Calculated properties

tetragonal CsCuTe4W (I-4), neutral Cu vacancy (V_Cu), at the Cu-rich extreme by r2SCAN → formation energy E_f 1.19 eV
orthorhombic Ba2O3Ru (Immm), neutral O vacancy (V_O), at the O-rich extreme by r2SCAN → formation energy E_f 4.40 eV
monoclinic La3O7V2 (C2/m), neutral O vacancy (Vac_O), at the O-rich extreme by r2SCAN → formation energy E_f 5.71 eV
orthorhombic LaO3V (Pnma), neutral O vacancy (Vac_O), at the O-rich extreme by r2SCAN → formation energy E_f 5.98 eV